Calculated properties

Task: estimate the r2SCAN ΔSCF result for an O atom (neighbours Ga at 1.83 Å (which has 4 O), In at 2.09 Å (5 O), In at 2.15 Å (5 O); 3.02 Å from the defect) at an O vacancy (charge 0; the missing O was bonded to 3 In and 1 Ga; nearest metals Ga at 1.5 Å, In at 1.8 Å, In at 2.4 Å, In at 3.3 Å and Ga at 3.3 Å) in amorphous In-Ga oxide (In:Ga = 3:1) (remark: not checked against measurements; a learned potential made the glass).
Answer: E_B(O 1s) − ⟨E_B(O 1s, defect-free film)⟩ -0.23 eV

Task: estimate the PBEsol on HSE06 geometries result for a vacancy of Al in wurtzite AlN (P63mc) (charge 0, spin 3/2, about C3v symmetry, nucleus: Al with 4 N at 1.86 to 1.89 Å, 1.86 Å from the atom with the most spin, mean of 6 alike).
Answer: ²⁷Al nuclear quadrupole coupling constant (NQCC) -2.95 MHz and ∫(ρ↑ − ρ↓) dV over the atom's Voronoi cell 0.002 electrons

Q: What does PBEsol ΔSCF on r2SCAN geometries give for a vacancy on the O sublattice in monoclinic Ga1 In1 O4 Zn1 (P2/m, No. 10) (Ga and Zn ordered in rows, charge 0, on the O site with 2 Ga at 1.88 to 2.15 Å and 2 Zn at 1.97 Å, atom: O with 2 Ga at 1.86 to 1.92 Å and 2 Zn at 2.01 to 2.28 Å, 2.6 Å from the defect) (remark: such values missed their lab check)?
A: The O 1s binding energy shift with respect to the corresponding site in the pristine bulk is 0.26 eV and the O 1s core-level binding energy shift relative to the average over O sites in the perfect crystal is 0.52 eV.

Q: What does r2SCAN+rVV10 give for a C atom (in C5H7O2; bonded to H and 2 C) of reacted acetylacetone (enol) (split into C5H7O2 (on Ga) and H (on O)) on bare (010)-oriented β-Ga2O3 surface (areal coverage of 0.73 per square nanometer) (remark: the surface is metastable, as it has a lower form; other products may be lower)?
A: The bond distance R(C–H) is 1.08 Å, the bond distance R(C–C) is 1.39 Å and the z − z(top heavy atom of the adsorbate-free surface) is 3.2 Å.

Q: What does DFT (r2SCAN) give for a Zn atom (bonded to 4 O; 3.11 Å from the defect) at interstitial H (charge -1; as H on metal; nearest metals Zn at 1.6 Å, In at 2.1 Å, In at 2.3 Å, Zn at 2.6 Å and Zn at 3.1 Å) in indium zinc oxide (amorphous, 1 In per 1 Zn) (remark: not checked against measurements; a learned potential made the glass; usually not the lowest form at this charge; includes a lasting rearrangement of the glass; without the cell's charged background, about 0.2 eV higher per unit of positive charge; with the core hole its sign may differ)?
A: The initial-state Zn 1s core-level binding energy shift relative to the Zn average in the defect-free film is 0.35 eV and the initial-state zinc 1s core-electron binding energy minus that of the same atom without the defect is 0.08 eV.

Q: What does DD-r2SCAN give for Pt on Si's site in α-quartz SiO2 (P3221) (net spin 1 μB at charge -3 and 0 μB at charge -4) (remark: one charge is never the lowest (negative U); an unsure charge correction)?
A: The configuration-coordinate difference ΔQ between the q = -3 and q = -4 equilibrium geometries is 4.71 amu^½ Å and the peak atomic displacement for the -3/-4 charge-state pair is 0.66 Å.

Task: estimate the r2SCAN+rVV10//rev-vdW-DF2 result for C/NiAl(100) adlayer system with atomic C on the Al termination (simulation cell of 1.0 nm² in the surface plane) (remark: not checked against measurements; the surface itself rearranges).
Answer: ΔE_f per adsorbate at 9.0 nm^-2 vs. CH4(g) and H2(g), mean 1.82 eV

Task: estimate the r2SCAN-D4/SMD//B3LYP-D4 result for the aqueous cleavage of the Si-O bond of Si(CH3)(OH)2-OSiH3 (a cluster model of a low-k organosilicate) by F⁻ (3 further explicit waters, etchant at 1 mol/L, associative path) (remark: this method missed its lab check; the change with temperature is unreliable).
Answer: log10 of the per-bond transition state theory rate in s⁻¹ at 80 °C in 1 M etchant 2.7

Q: What does r2SCAN+rVV10 give for the band of the antisymmetric deformation of CH3 bonded to Si (2 modes per cell) at the reacting site after the step SiH3CH3(g) → SiH2CH3* + H* (at the two atoms of one dimer (bare Si and bare Si)) on clean Si(001)-(2×1) surface (lateral cell size 2.4 nm²) (remark: not checked against measurements; this method's intensities are noisy on Si and Ge, and weak ones by twofold or more; the product may have lower forms)?
A: The surface-normal component of the infrared intensity per cell is 3.5 km/mol.

Task: estimate the scalar-relativistic CCSD(T) result for a single gas-phase pair of neutral Zr and Cd atoms (lowest state found, head-on (180° c.m. scattering), c.m. energies) (remark: not checked against measurements).
Answer: classical turning point at 1000 eV 0.692 Å and classical turning point at 3000 eV 0.4878 Å

Task: estimate the r2SCAN+rVV10 result for rutile TiO2 with 2 Ga for Ti and 1 O vacancy in 8 formula units (lowest arrangement found, (110) film clamped to the lattice of MoO2, space group P1, the ideal rutile cell's axes a ≤ b) (remark: not checked against measurements; for one orientation of the dopants).
Answer: cell length a 4.755 Å, b 4.766 Å, cell parameter along the c axis 2.781 Å, V_f.u. 31.51 Å3 and maximum lattice angle deviation from 90° 0.5 °

Task: estimate the LC-ωPBE-D3(BJ)/SMD//B3LYP-D4 result for W–O bond cleavage in WO2(OH)-OWO2OH (a cluster model of WO3) by OH⁻ in aqueous solution (no further explicit waters, etchant at 1 mol/L, hydrolysis) (remark: this method missed its lab check; the metal has fewer neighbors than in many solids, so may react far more easily than its film; the metal may hold too few waters; with so few waters the separated reactants lie too high, so the etchant seems too reactive; ωB97M-V's barriers on metals are below measured ones; forms with a further bridge, which can be much lower, were left out).
Answer: ΔG‡ at 25 °C (maximum rise in G from the reactants or any prior minimum) 18.6 kJ/mol and log10 of the per-bond transition state theory rate in s⁻¹ at 25 °C in 1 M etchant 9.5

Task: estimate the ωB97M-V/SMD//B3LYP-D4 result for the first transition state in the aqueous cleavage of the Al-O bond of Al(OH)F(H2O)-OAl(OH)2(H2O) (a cluster model of Al2O3) by H3PO4 (3 further explicit waters, etchant at 1 mol/L, a path on which the metal first binds the new group; at this point: Al-O forms).
Answer: Wiberg index of the scissile Al–O bond to the leaving group 0.43, IAO net charge q(Al) of the central atom 1.58 e, IAO atomic charge on the departing O atom -0.89 e and Wiberg bond index (WBI) for the incipient Al–O bond 0.19

Q: What does hybrid DFT (HSE06) give for hexagonal Ga5 Lu3 Ni1 (P-62m, No. 189) (r2SCAN-relaxed structure)?
A: The ρ₀λ product along a (constant mean free path approximation) is 30.2 ×10⁻¹⁶ Ω m², the resistivity–mean free path product for transport along c, constant-λ approximation is 26.0 ×10⁻¹⁶ Ω m² and the ρ·λ (constant-MFP model, with ρ taken as 3/Tr σ) is 28.7 ×10⁻¹⁶ Ω m².

Q: What does DFT-LDA give for a parallel BN bilayer along the Ab Bc → Ab Ca sliding path (under +1% biaxial strain, stacking listed bottom to top, anions in uppercase) (remark: not checked against measurements)?
A: The in-plane lattice constant held at that of the equally strained single layer is 2.514 Å, the change in the electrostatic potential step (top vacuum minus bottom vacuum) is -319.2 mV, the switchable P_2D (half the absolute change in vertical dipole per area) is 1.413 pC/m, the sliding barrier ΔE is 4.88 meV per unit cell, the area-normalized sliding barrier is 0.892 meV Å⁻² and the peak interlayer shear stress τ_max is 307 MPa.

Task: estimate the r2SCAN+rVV10 result for the reaction Hf(NEtMe)4 → C12H31HfN4* + H* (by C-H scission; Hf(NEtMe)4 = tetrakis(ethylmethylamido)hafnium) on bare W(110) surface (lateral cell area: 1.13 nm²) (remark: not checked against measurements).
Answer: ΔE_r for forming the adsorbed products from the non-interacting reactants -4.76 eV